DFT results

We ran LDA on cubic IrRuSc2 (Fm-3m, cubic) and found that its DOS near EF (about ±0.2 eV) is 0.421 states/eV per atom, its mean Fermi velocity ⟨vF⟩ is 7.751 10⁵ m/s, its Hill shear modulus is 81.79 GPa, its aggregate Young's modulus Y (VRH) is 213.8 GPa, its elastic stiffness c11 is 311.0 GPa and its elastic stiffness c12 is 121.0 GPa.
We ran PBEsol on monoclinic NiPt2Fe3 (C2/m, monoclinic) (at 3 GPa) and found that its DOS near EF (about ±0.2 eV) is 0.695 states/eV per atom, its spin polarisation near the Fermi level is -45.20 % and its largest on-site spin moment is 2.798 μ_B.
We ran OFR2 on orthorhombic Mo3W2Ta3 (Immm, orthorhombic) (+2.4% uniaxial strain along [010], other dimensions held) and found that its DOS near EF (about ±0.2 eV) is 0.490 states/eV per atom.
When monoclinic SnHgPb2Te4 (P2/m, monoclinic) is calculated with LAK, the DOS near EF (about ±0.2 eV) is 0.235 states/eV per atom.
When Ti2TaCu6 (P6/mmm) is calculated with LDA, the DOS near EF (about ±0.2 eV) is 0.512 states/eV per atom.
When tetragonal Sn3Mg5 (P4/mmm, tetragonal) (on the lattice of Cd5Sn3) is calculated with AM05, the DOS near EF (about ±0.2 eV) is 0.454 states/eV per atom.
When W2Ru (P-3m1) is calculated with vdW-DF, the DOS near EF (about ±0.2 eV) is 1.080 states/eV per atom.
We ran HISS on orthorhombic Ga4Ti2Hf (Immm, orthorhombic) (at 8 GPa) and found that its DOS near EF (about ±0.2 eV) is 0.306 states/eV per atom.
When orthorhombic ruthenium carbide (Immm, orthorhombic) is calculated with r2SCAN, the DOS near EF (about ±0.2 eV) is 0.431 states/eV per atom and the mean Fermi velocity ⟨vF⟩ is 4.877 10⁵ m/s.
When Zr3Ru2Pt (P4/mmm) (+3% biaxial strain in the (001) plane) is calculated with PBEsol, the DOS near EF (about ±0.2 eV) is 0.893 states/eV per atom and the avg. in-plane stress (+ = tension) is 3.532 GPa.
We ran BEEF-vdW on trigonal Al4CuAg2Ir (P3m1, trigonal) (+1.5% biaxial strain in the (0001) plane, other dimensions held) and found that its DOS near EF (about ±0.2 eV) is 0.251 states/eV per atom, its E_strain is 6.105 meV per atom and its avg. in-plane stress (+ = tension) is 3.881 GPa.
We ran r2SCAN on orthorhombic Au5Cr3 (Cmmm, orthorhombic) (at 6 GPa) (remark: not the ground state) and found that its DOS near EF (about ±0.2 eV) is 0.474 states/eV per atom, its spin polarisation near the Fermi level is 32.99 % and its largest on-site spin moment is 3.886 μ_B.
We ran LDA on tetragonal GaCuPt2 (P4/mmm, tetragonal) and found that its DOS near EF (about ±0.2 eV) is 0.192 states/eV per atom.
We ran TM on tetragonal MnCuSrGe2 (I-4m2, tetragonal) and found that its DOS near EF (about ±0.2 eV) is 0.441 states/eV per atom, its spin polarisation near the Fermi level is -3.58 % and its largest on-site spin moment is 3.421 μ_B.
We ran optB88-vdW on CuInSn (P4mm) (at 4 GPa) and found that its DOS near EF (about ±0.2 eV) is 0.410 states/eV per atom.
When tetragonal Rh5PdTi2 (I4/mmm, tetragonal) is calculated with BEEF-vdW, the DOS near EF (about ±0.2 eV) is 0.889 states/eV per atom.
We ran PBEsol on CsCl-type RuTi and found that its DOS near EF (about ±0.2 eV) is 0.254 states/eV per atom and its mean Fermi velocity ⟨vF⟩ is 7.313 10⁵ m/s.
We ran LDA (VWN) on trigonal CrSeS (P3m1, trigonal) and found that its DOS near EF (about ±0.2 eV) is 0.642 states/eV per atom, its mean Fermi velocity ⟨vF⟩ is 2.926 10⁵ m/s, its spin polarisation near the Fermi level is 78.98 % and its largest on-site spin moment is 2.223 μ_B.
We ran r2SCAN on HfTa2CrC3 (R3m) and found that its DOS near EF (about ±0.2 eV) is 0.311 states/eV per atom, its spin polarisation near the Fermi level is -65.97 % and its largest on-site spin moment is 2.091 μ_B.
We ran r2SCAN on AgCu4NiSn2 (Pm) (+2% biaxial strain in the (010) plane) and found that its DOS near EF (about ±0.2 eV) is 0.379 states/eV per atom, its E_strain is 5.083 meV per atom and its avg. in-plane stress (+ = tension) is 2.724 GPa.
We ran r2SCAN on trigonal Co6RhIr3 (P3m1, trigonal) and found that its DOS near EF (about ±0.2 eV) is 0.903 states/eV per atom, its spin polarisation near the Fermi level is -19.17 % and its largest on-site spin moment is 2.044 μ_B.
We ran r2SCAN on orthorhombic CoW5 (Cmmm, orthorhombic) and found that its DOS near EF (about ±0.2 eV) is 0.526 states/eV per atom, its spin polarisation near the Fermi level is 8.79 % and its largest on-site spin moment is 1.834 μ_B.
We ran LAK on rhombohedral InTiSc2O6 (R3, rhombohedral) (at 2 GPa) and found that its DOS near EF (about ±0.2 eV) is 0.365 states/eV per atom, its spin polarisation near the Fermi level is 100 % and its largest on-site spin moment is 0.792 μ_B.
When TaSbRh6 (P4/mmm) is calculated with PBEsol, the DOS near EF (about ±0.2 eV) is 0.603 states/eV per atom.
When tetragonal InAu2Zr3 (P4/mmm, tetragonal) (+2% uniaxial strain along [001]) is calculated with LDA, the DOS near EF (about ±0.2 eV) is 0.814 states/eV per atom and the uniaxial stress (+ tensile, − compressive) is 1.066 GPa.
When tetragonal AuPd2Pt (P4/mmm, tetragonal) (+3% biaxial strain in the (001) plane) is calculated with rMS-RPBEl, the DOS near EF (about ±0.2 eV) is 1.361 states/eV per atom, the mean Fermi velocity ⟨vF⟩ is 2.869 10⁵ m/s and the avg. in-plane stress (+ = tension) is 3.373 GPa.
When trigonal SnZrHfTe6 (P3m1, trigonal) is calculated with TPSS, the DOS near EF (about ±0.2 eV) is 0.286 states/eV per atom.
We ran TM on tetragonal Ir4La2GeSi3 (P-4m2, tetragonal) (remark: doubtful) and found that its DOS near EF (about ±0.2 eV) is 0.581 states/eV per atom.
When trigonal CNb2 (P-3m1, trigonal) is calculated with LDA+SOC, the DOS near EF (about ±0.2 eV) is 0.486 states/eV per atom and the mean Fermi velocity ⟨vF⟩ is 2.894 10⁵ m/s.
We ran HSE06 on BaCaTaNbO6 (F-43m) (+2% uniaxial strain along [001]) and found that its DOS near EF (about ±0.2 eV) is 0.226 states/eV per atom, its E_strain is 4.886 meV per atom and its uniaxial stress (+ tensile, − compressive) is 5.710 GPa.
We ran TASK on tetragonal PdCo2Si2 (P4/mbm, tetragonal) (-1.2% biaxial strain in the (100) plane) and found that its DOS near EF (about ±0.2 eV) is 0.475 states/eV per atom.
When rhombohedral Co2La2Si (R-3m, rhombohedral) is calculated with r²SCAN+rVV10, the DOS near EF (about ±0.2 eV) is 1.026 states/eV per atom.